Computed values

[r²SCAN+rVV10] dried amorphous SiO2, with strained, exposed Si and 1.4 free OH per nm², Mo(CO)6 adsorbed, 1.45 nm² cell (remark: not checked against measurements; one patch of a glass that a learned potential made; the slab has a lower form): molecular adsorption energy (negative if bound) = -0.67 eV
[r²SCAN+rVV10] a-HfO2 with a surface OH coverage of 6.7 per nm², HfI4 adsorbed on a full inhibitor layer of acetylacetone (enol) (bound by Hacac + OH* → C5H7O2* + H2O; 3.3 per nm²), less one molecule per cell,, 1.19 nm² cell (remark: not checked against measurements; includes a rearrangement of the surface; one patch of a glass that a learned potential made): molecular adsorption energy (negative if bound) = -1.38 eV
[r²SCAN+rVV10] bare Ru(0001), (1-ethyl-1,4-cyclohexadiene)(ethylbenzene)ruthenium adsorbed on a full inhibitor layer of acetylacetone (enol) (bound by Hacac → C5H7O2* + ½ H2; 2.5 per nm²), 1.57 nm² cell (remark: not checked against measurements): molecular adsorption energy (negative if bound) = -1.04 eV
[optB88-vdW//r²SCAN+rVV10] amorphous Si3N4 surface with 4.3 NH2 nm⁻² and 4.3 NH nm⁻², HfCl4 adsorbed on a full inhibitor layer of benzoic acid (bound by PhCOOH + NH2* → C7H5O2* + NH3; 4.3 per nm²), less one molecule per cell,, 1.16 nm² cell (remark: not checked against measurements; one patch of a glass that a learned potential made; the slab has a lower form): molecular adsorption energy (negative if bound) = -0.76 eV